compound; space group; case; theory; mean outward displacement of first-shell atoms from the defect site [Å]; max. displacement of host atoms [Å]
HfTiS₂Se₂; #12; neutral vacancy on the S sublattice (V_{S}), 36-site supercell; r2SCAN+D3(BJ); 0.351; 0.387